Crystal  Space group  Theory  Crystal density [g/cc]  Energy relative to the most stable decomposition products [meV/atom]  Crystal binding energy relative to isolated atoms [eV/atom]
Pb15CrS48  Cm  r2SCAN+rVV10  4.74  101  3.35